DFT results

crystal & space group & method & remark & energy of mixing from V5Al and Ti5Al in the Cmmm structure [meV/atom] \\
\hline
orthorhombic Ti$_{2}$V$_{3}$Al & Amm2 & r2SCAN & doubtful: the cell and its end members may not have kept one structure & 34.91 \\